gaseous Ir(CH3O)3F3 by r²SCAN-D4//ωB97X-D3(BJ) (remark: the doublet is spin-contaminated, so the true gap may be twice this; strong spin-orbit coupling is left out) → E(S = 1/2) − E(S = 3/2) 19.7 kJ/mol
gaseous Co(Me-amd)2, Me-amd: N,N'-dimethylacetamidinate by r²SCAN-D4//ωB97X-D3(BJ) → E(S = 1/2) − E(S = 3/2) 2.8 kJ/mol